Calculated properties

With harmonic transition-state theory on RPBE//rev-vdW-DF2, we obtain for the reaction Mo(Cp)* + O* → Mo* + cyclo[CH(O)CHCHCHCH]* on Mo(111) (remark: a lower path, on which other bonds change too, may exist; only an estimate, as no saddle converged) a log10 k_fwd (s⁻¹ per site, unit coverages) at 200 °C of -24.4, a log10 k_fwd (s⁻¹ per site, unit coverages) at 300 °C of -17.9, a log10 k_fwd (s⁻¹ per site, unit coverages) at 400 °C of -13.3 and a log10 of the reverse rate constant in s⁻¹ at 300 °C, per site at unit coverages of 1.4.
With binary-encounter-Bethe (BEB) theory on Hartree-Fock orbitals with an ωB97M-V threshold, we obtain for gaseous Pd(allyl) (name: (allyl)palladium) (remark: not checked against measurements; Hartree-Fock's electronic state may differ from DFT's) a total EI cross section (50 eV) of 13.2 Å², a total EI cross section (70 eV) of 13.9 Å², a total EI cross section (100 eV) of 13.7 Å², a total EI cross section (200 eV) of 11.1 Å², a total EI cross section (500 eV) of 6.65 Å² and a total EI cross section (1000 eV) of 4.07 Å².
Calculations on the electron-attachment-induced fragmentation of vapor-phase WOS into WO⁻ and neutral S with B2GP-PLYP-D3(BJ)//ωB97X-D3(BJ) (remark: not checked against measurements; a ground state's spin is unsure) yield a reaction threshold energy from thermochemistry at 0 K of 4.10 eV.
Calculations on interstitial H in amorphous InGaZnO4 (cooled at 270 K/ps) with HSE06 (remark: a learned potential made the glass; not checked against measurements; the RPA puts such levels lower in energy) yield a sample-to-sample standard deviation of the transition level ε(+1/-1) between the lowest-energy sites of the respective charge states, with only the hydride counted at q = -1 of 0.13 eV.